Formula	System	Method	Remark	Result
single gas-phase pair of neutral Ta and Pb atoms	lowest state identified, atoms colliding head-on, vs. initial relative kinetic energy	scalar-relativistic r2SCAN	not checked against measurements	minimum internuclear distance at a collision energy of 300 eV 1.030 angstrom; minimum internuclear distance at a collision energy of 1000 eV 0.782 angstrom; minimum internuclear distance at a collision energy of 3000 eV 0.590 angstrom
clean m-ZrO2(-111)	C atom (bonded to H, 2 C and Zr; one of 5 alike) of intact adsorbed ZrCp(NMe2)3, adsorbed at a surface density of 0.75 × 10¹⁴ per cm²	PBEsol ΔSCF on r2SCAN+rVV10 geometries	its lab check passed, but had no case like this	C 1s binding energy (referenced to the vacuum level of the adsorbate-free surface, calibrated to one measured line) 290.16 eV